a learned potential, on slabs that it relaxed and DFT didn't predicts that Ga₂WN₄ (space group Fd3̄m, #227) has a ⟨γ⟩_Wulff (MLIP-relaxed slabs, not DFT-relaxed) of 1.40 J m-2, an area fraction of the dominant facet family in the Wulff shape (MLIP-relaxed slabs, no DFT relaxation) of 68 %, an equilibrium morphology flatness from MLFF-optimised slabs without DFT re-optimisation of 1, a Wulff shape elongation (MLIP-relaxed slabs, no DFT relaxation) of 1 and an ECS sphericity from MLFF-relaxed slabs without DFT relaxation of 0.94.